Calculated properties

BaPdSb2 (space group #63)
functional: r2SCAN+rVV10
average volume per atom: 28.0 A^3/atom